Computed values

4H-SiC(11-20), originally bare, with an adsorbed HF density of 11.2 nm⁻², removal of one surface atom as CF4(g), periodic surface cell, 1.07 nm² in area
functional: r2SCAN+rVV10
remark: not checked against measurements; a rebuilt layer, which a real surface needn't reach; an upper bound
energy required for removal at the least strongly held site found, any ligands being taken from the surface: 10.49 eV

monoclinic ZrO2 (space group P21/c), Al on Zr's site next to N on O's site, charge +3, spin 1/2, on the O site with 3 Zr at a mean 2.09 Å, about C1 symmetry, nucleus: O with 1 N at 1.35 Å and 2 Zr at 2.19 to 2.31 Å, 1.35 Å from the atom with the most spin
functional: DD-PBE0 on HSE06 geometries
¹⁷O A<sub>iso</sub>: -10.2 MHz
anisotropic ¹⁷O hyperfine coupling constant b (A∥ = a + 2b): -20.8 MHz
nuclear quadrupole coupling constant of ¹⁷O: -12.7 MHz
net unpaired spin inside the atomic Voronoi polyhedron: 0.112 electrons

hydroxylated m-HfO<sub>2</sub> ((-111)) with surface densities of 2.3 terminal OH, 2.3 bridging OH and 2.3 H<sub>2</sub>O per nm², reaction O-H* + Ti(OiPr)4 → O-Ti(OiPr)3* + iPrOH (first ligand exchange), slab model with a 1.31 nm² lateral cell
functional: r2SCAN+rVV10
remark: this method missed its lab check on barriers; a higher saddle may lie on the way; includes a rearrangement after desorption
effective energy barrier including the desorption step (largest climb from any state to any later state): 0.72 eV

low quartz (SiO<sub>2</sub>), Ir<sub>Si</sub>, charge -2, spin 1/2, about C1 symmetry, nucleus: O with 1 Si at 1.58 Å and 1 Ir at 1.99 Å, 1.99 Å from the atom with the most spin
functional: r2SCAN on HSE06 geometries
nuclear quadrupole coupling constant of ¹⁷O: 4.95 MHz
net unpaired spin inside the atomic Voronoi polyhedron: 0.084 electrons

gaseous CrO2(OiPr)2, name: diisopropoxodioxochromium
functional: G0W0@ωB97X-D3(BJ)//ωB97X-D3(BJ)
remark: not checked against measurements
binding energy of occupied level 7 counted down from the HOMO, degenerate levels counted once: 13.2 eV
binding energy of occupied level 8 counted down from the HOMO, degenerate levels counted once: 13.4 eV
binding energy of occupied level 9 counted down from the HOMO, degenerate levels counted once: 13.8 eV
binding energy of occupied level 10 counted down from the HOMO, degenerate levels counted once: 14.0 eV
binding energy of occupied level 11 counted down from the HOMO, degenerate levels counted once: 14.1 eV
binding energy of occupied level 12 counted down from the HOMO, degenerate levels counted once: 14.5 eV

amorphous In-Ga oxide (In:Ga = 1:1), Ga atom (bonded to 4 O; 2.77 Å from the defect) at an O vacancy with one H 2.1 Å away (charge -1; as H on metal; the missing O was bonded to 3 Ga; the metals nearest to the vacant site are Ga at 1.7 Å, In at 1.7 Å, Ga at 2.7 Å, Ga at 3.3 Å and Ga at 3.4 Å)
functional: r2SCAN meta-GGA
remark: not checked against measurements; a learned potential made the glass; metals trap two of the electrons, and in HSE06 such forms are almost never as stable as charge +1; includes a lasting rearrangement of the glass; without the cell's charged background, about 0.2 eV higher per unit of positive charge; with the core hole its sign may differ
initial-state ΔBE(Ga 1s) vs. the Ga mean in the defect-free film: 0.21 eV
defect-induced initial-state shift in the Ga 1s binding energy of the same atom: -0.10 eV

rhombohedral LaAlO3 (space group R-3c), Ca on La's site next to Mg on Al's site, charge 0
functional: r2SCAN meta-GGA
Bader effective charge of an individual O atom at a distance of 3.1 Å from the defect center: -1.51 e
mean QTAIM charge q(O) of 2 atoms 3.2 Å from the centre of the defect: -1.54 e
Bader effective charge of an individual O atom at a distance of 3.3 Å from the defect center: -1.51 e
Bader effective charge of an individual Al atom at a distance of 4.0 Å from the defect center: 2.52 e
Bader effective charge of an individual O atom at a distance of 4.0 Å from the defect center: -1.57 e
mean QTAIM charge q(O) of 2 atoms 4.1 Å from the centre of the defect: -1.57 e

diamond (Fd-3m) with Sb on 0.781% of the C sites (1.4×10²¹ cm⁻³), periodic array of neutral dopants, at the undoped r2SCAN lattice
functional: r2SCAN meta-GGA
remark: the same calculation in HSE06 missed its lab check
Δm*<sub>opt</sub>/m*<sub>opt</sub> due to SOC (rigid-band undoped host, same electron count): 0.0 %

polar Pca2₁ HfO<sub>2</sub> with cation-site fractions of 9.38% La and 9.38% V, stress-free, single Hf<sub>26</sub>La<sub>3</sub>V<sub>3</sub>O<sub>64</sub> special quasirandom structure, collective polarization reversal through the Pbcm intermediate with oxygen crossing the cation planes
functional: DFT-LDA
remark: the same calculation in r2SCAN+rVV10 missed its lab check; the polar phase is strongly distorted; real films switch at far lower fields
theoretical intrinsic coercivity from the steepest slope of the polarization-reversal path, forward: 23.8 MV/cm
intrinsic E<sub>c</sub> from the steepest slope of the path (backward): 14.7 MV/cm

gaseous CrCp(CO)(NO), name: carbonyl(cyclopentadienyl)(nitrosyl)chromium
functional: ωB97M-V//ωB97X-D3(BJ)
remark: not checked against measurements; spin-contaminated
vertical ionisation energy (VIE): 7.38 eV
vertical EA: 0.73 eV
adiabatic electron affinity (EA_a): 1.01 eV
anion VDE: 1.29 eV

silicon dangling bond back-bonded to three silicon atoms near the interface of SiO<sub>2</sub> with Si(001) (model #3), 0.8 Å into the Si from interface 2, total charge 0, reaction: Si• + HF → Si-F + H
functional: r2SCAN+rVV10
remark: one path at one site in one model; not checked against measurements
reaction energy at infinite separation of reactants and products: 0.27 eV

amorphous In-Zn oxide (In:Zn = 5:1), O atom (bonded to 4 In; 3.69 Å from the defect) at two interstitial H from a split H2 (charge 0; as one H on metal and a hydroxyl; the metals nearest to either H are In at 1.8 Å, Zn at 2.3 Å, In at 2.6 Å, In at 2.8 Å and In at 3.2 Å)
functional: HSE06 on r2SCAN geometries
remark: such values missed their lab check; a learned potential made the glass
¹⁷O NMR quadrupolar coupling parameter C_Q: 2.90 MHz